With r²SCAN, we obtain for Cl substituting for B in CrB-type NbB (Cmcm) (1 in 14) a N(E) within ~0.4 eV of EF of 0.344 states/eV per atom.
With r²SCAN, we obtain for the V_Pd× defect (11-fold site) in hexagonal SrPd₆Si₄ (P6̄m2) (33-atom simulation cell) a N(E) within ~0.4 eV of EF of 0.363 states/eV per atom.
Calculations on the Vac_V× defect in hexagonal V₂AlN (P6₃/mmc) (32-atom simulation cell) with HSE yield a N(E) within ~0.4 eV of EF of 0.428 states/eV per atom.
With OFR2, we obtain for monoclinic HfTi₄MoN₆ (C2/m) a N(E) within ~0.4 eV of EF of 0.411 states/eV per atom.
Calculations on the Ti_Al defect in cubic PdAl₂ (Fm3̄m) (site fraction 1/32) with GGA-PBEsol (remark: doubtful) yield a N(E) within ~0.4 eV of EF of 0.393 states/eV per atom.
Calculations on Hf substituting for Ti (next to 12 Co, 2 Ta and 2 Ti) in Ti3TaCo8 (P-4m2) (1 in 6) with r²SCAN (remark: doubtful) yield a N(E) within ~0.4 eV of EF of 1.076 states/eV per atom, a spin polarization P close to the Fermi level of -19.38 %, a net spin magnetic moment per cell of 17.97 μ_B and a largest atomic spin magnetic moment of 1.523 μ_B.
Calculations on the V_Al× defect (4-fold site) in tetragonal ordered BaIn₂.₅Al₁.₅ (P4̄m2) (30-atom simulation cell) with r²SCAN yield a N(E) within ~0.4 eV of EF of 0.277 states/eV per atom.
Calculations on trigonal Nb₂VS₆ (P3̄1m) with HSE06+D3(BJ) yield a N(E) within ~0.4 eV of EF of 0.249 states/eV per atom, a spin polarization P close to the Fermi level of -17.87 % and a largest atomic spin magnetic moment of 1.768 μ_B.
Calculations on the Hᵢ× defect in tetragonal Cr₃B₂ (P4/mbm) (30-atom simulation cell) with MVS yield a N(E) within ~0.4 eV of EF of 0.787 states/eV per atom.
With TASK, we obtain for the Nb_Mo defect (next to 4 S and 2 Se) in triclinic MoVS₃Se (P1) (site fraction 1/4) a N(E) within ~0.4 eV of EF of 0.293 states/eV per atom, a spin polarization P close to the Fermi level of -44.33 %, a net spin magnetic moment per cell of 4.199 μ_B and a largest atomic spin magnetic moment of 1.259 μ_B.
Calculations on the Cᵢ× defect in orthorhombic PdCu₅Zn₆ (Cmmm) (36-atom simulation cell) with GGA-PBEsol yield a N(E) within ~0.4 eV of EF of 0.274 states/eV per atom.
With r2SCAN+SOC, we obtain for the Pb_Ag defect in monoclinic Mg₃Ag₂Ga₉ (C2/m) (site fraction 1/4) a N(E) within ~0.4 eV of EF of 0.317 states/eV per atom.
With r2SCAN+SOC, we obtain for As substituting for Si (site 2 of 3) in La2TiIr3Si4 (C222) (1 in 12) a N(E) within ~0.4 eV of EF of 0.576 states/eV per atom.
Calculations on tetragonal Co₂MgAl (I4/mmm) with MS0 yield a N(E) within ~0.4 eV of EF of 0.415 states/eV per atom.
Calculations on the Mo_Hf defect in cubic ordered Hf₀.₅Zr₀.₅V₂ (F4̄3m) (site fraction 1/4) with r²SCAN yield a N(E) within ~0.4 eV of EF of 1.645 states/eV per atom.
Calculations on Mo substituting for Ir in B2 IrAl (Pm-3m) (6.25% Mo) with HSE12s yield a N(E) within ~0.4 eV of EF of 0.138 states/eV per atom.
Calculations on tetragonal ordered Hf₀.₅Ti₀.₅Ni₄ (P4/m) with r2SCAN+rVV10 yield a N(E) within ~0.4 eV of EF of 1.139 states/eV per atom and a TiNi₄–HfNi₄ mixing energy (I4/m endmembers as reference) of 4.676 meV/atom.
Calculations on monoclinic Ti₃WGeSi₇ (P2) with r2SCAN+SOC yield a N(E) within ~0.4 eV of EF of 0.290 states/eV per atom.
With GGA-PBEsol, we obtain for Cu substituting for Ru in SrRu2SiP (I4mm) (1 in 10) a N(E) within ~0.4 eV of EF of 0.384 states/eV per atom.
With r²SCAN, we obtain for trigonal Sc₃MnAl₃Si₂ (P31m) (remark: not the ground state) a N(E) within ~0.4 eV of EF of 0.475 states/eV per atom, a spin polarization P close to the Fermi level of -34.58 % and a largest atomic spin magnetic moment of 2.665 μ_B.
Calculations on the Si_Ga defect in tetragonal AuGa₂Se₄ (P4̄2m) (site fraction 1/8) with r²SCAN yield a N(E) within ~0.4 eV of EF of 0.417 states/eV per atom.
Calculations on the Ta_W× defect (14-fold site) in monoclinic Ta₂W₃Mo₂ (C2/m) (28-atom simulation cell) with r²SCAN yield a N(E) within ~0.4 eV of EF of 0.535 states/eV per atom.
Calculations on a neutral Pt vacancy in Pt3Pd3Zn (P63/m) (28-atom cell) with HISS yield a N(E) within ~0.4 eV of EF of 0.771 states/eV per atom.
Calculations on the Si_C defect (site 8 of 8) in rhombohedral Ta₅Ti₃C₈ (R3m) (x_Si = 12.5%) with GGA-PBEsol yield a N(E) within ~0.4 eV of EF of 0.363 states/eV per atom.